{"formula": "Fm3̄m Ir(111)/P4₂/mnm IrO₂(101) interface", "xc": "r2SCAN+rVV10", "ideal work of separation (W_sep) [J m-2]": 3.18, "shortest distance across the interface [angstrom]": 1.99, "contact potential difference Φ(Ir) − Φ(IrO₂) [eV]": 0.26}
{"formula": "Cmcm NiB(010)/F4̄3m CdS(100) interface", "xc": "r2SCAN+rVV10", "remark": "this method failed a lab check: work of separation", "ideal work of separation (W_sep) [J m-2]": 1.50}
{"formula": "P42/mnm RuO2(110) on P6/mmm MgB2(10-11)", "xc": "r2SCAN+rVV10", "ideal work of separation (W_sep) [J m-2]": 3.09, "shortest distance across the interface [angstrom]": 1.41, "contact potential difference Φ(RuO₂) − Φ(MgB₂) [eV]": 1.90}
{"formula": "Ga(010)/TiSi₂(111) (C49 type) interface", "xc": "r2SCAN+rVV10", "separation work [J m-2]": 1.71, "effective work of adhesion min(W_sep, 2γ_metal) [J m-2]": 1.71, "equilibrium contact angle [deg]": 73, "equilibrium interfacial distance d0 [angstrom]": 1.67}